Simulation summary

Se$_{3}$Cl$_{2}$ (P2$_{1}$/c, monoclinic); r²SCAN+D3(BJ); lattice constant a: 6.965 Å; lattice constant b: 7.951 Å; lattice constant c: 10.85 Å; density: 3.905 g/cm³; mean distance to the nearest neighbour: 2.302 Å; β of the conventional cell: 119.3 °